Simulation summary

| Crystal | Symmetry | Method | Result |
|---|---|---|---|
| SrMg2PtCd | I4mm | DFT-PBEsol | C33 77.17 GPa; C44 22.72 GPa; Drude plasma energy ħω_p averaged over directions 5.084 eV; Drude ħω_p (ab-plane component) 4.995 eV; bare c-axis plasma frequency ωp,c 5.260 eV; directionally averaged resistivity–mean free path product 13.98 10⁻¹⁶ Ω m² |
| RuPt2Au | P4/mmm | LAK | formation enthalpy 0.02 eV/atom |
| W7Cu | C2/m | DFT-r2SCAN | formation enthalpy 0.19 eV/atom |
| Nb2Cr3Co | R-3m | WC | mean density of states in a window of roughly ±0.2 eV centred on EF 1.554 states/eV per atom |